First-principles data

Q: What does PBEsol (partly with r²SCAN force constants) + T-matrix and Boltzmann transport give for the Ta$_{Ga}$ defect in GaInO$_4$Zn (R3m) (ordered cell, q = +2, no phonon-electron scattering, isotropic average) (remark: the same calculation in r2SCAN missed its lab check on dopants that give free carriers; the defect's scattering is probably a little low; the real, disordered material conducts heat much less well)?
A: The defect density threshold for 10% suppression of κ$_{ph}$ at T = 300 K is 4.2e+19 cm^-3 and the defect density threshold for 50% suppression of κ$_{ph}$ at T = 300 K is 7.2e+20 cm^-3.

Q: What does HSE06 (partly with r²SCAN force constants) + T-matrix and Boltzmann transport give for interstitial Na in 4H-SiC (P63mc) (4H polytype, charge +1, no free-carrier scattering, averaged over directions) (remark: the same calculation in r2SCAN missed its lab check on dopants that give free carriers; the defect's scattering is probably a little low; from a small supercell, whose images affect the defect strongly)?
A: The defect density threshold for 10% suppression of κ$_{ph}$ at T = 300 K is 1.5e+19 cm^-3 and the defect density threshold for 50% suppression of κ$_{ph}$ at T = 300 K is 2.9e+20 cm^-3.

Q: What does r²SCAN + T-matrix and Boltzmann transport give for the K$_{Al}$ defect in wurtzite AlN (P6$_3$mc) (charge state -2, free-carrier scattering neglected, directionally averaged) (remark: this method missed its lab check on dopants that give free carriers; the defect's scattering is probably a little low)?
A: The defect density threshold for 10% suppression of κ$_{ph}$ at T = 300 K is 2.5e+18 cm^-3 and the defect density threshold for 50% suppression of κ$_{ph}$ at T = 300 K is 4.4e+19 cm^-3.